Formula & Symmetry & Method & Result \\
\hline
Rh₄CuAl₅ & P4/mmm, No. 123 & r²SCAN & electronic density of states at the Fermi level N(E_F) 0.21 per eV per atom \\
PuTe₃ & Cmcm, No. 63 & r2SCAN+rVV10 & average Bader charge of Pu 1.54 e; average Bader charge of Te -0.51 e \\
Sr6InSi2 & Immm & r²SCAN & per-atom electron population of the occupied In(5s) states 1.7; centroid of the occupied In 5s PDOS (E_F = 0) -4.75 eV; per-atom electron population of the occupied In(5p) states 3.4; centroid of the occupied In 5p PDOS (E_F = 0) -0.66 eV; per-atom electron population of the occupied Si(3p) states 4.0; centroid of the occupied Si 3p PDOS (E_F = 0) -1.33 eV \\
Mg6PdCd2 & P-62m & r²SCAN & volume-specific absorption cross-section σ_abs/V of a small sphere in H₂O (400–700 nm) 8.7 μm²/μm³; volume-specific absorption cross-section σ_abs/V of a small sphere in H₂O (700–1350 nm) 2.7 μm²/μm³ \\
CaLa₂ZrO₆ & R-3, No. 148 & r²SCAN & electron band mass 8.40 m_e \\
YPdAl₃ & Pnma, No. 62 & r²SCAN & nearest-neighbour bond length d(Pd–Al) 2.43 Å; nearest-neighbour bond length d(Y–Al) 3.07 Å \\
Ba₃Mg₂In₇ & R-3m, No. 166 & r²SCAN & ω_p 4.28 eV; rms band velocity at the Fermi level 7.13 ×10⁵ m/s; figure of merit ρ_0λ 20.1 ×10⁻¹⁶ Ω m²; ω_p,min 3.77 eV; highest plasma frequency ω_p in any direction 4.51 eV; best-axis ρλ 17.9 ×10⁻¹⁶ Ω m² \\
Pu₂CuSi₂ & C2/m, No. 12 & r²SCAN & mean Bader atomic volume of plutonium 21.8 Å^3; mean Bader atomic volume of copper 14.7 Å^3; mean Bader atomic volume of silicon 19.8 Å^3 \\